Calculated properties

Calculations on HgIn$_4$P$_4$S(11$\bar{2}$3) surface (space group R3m) with DFT-r2SCAN yield a specific surface energy of 0.70 J/m^2.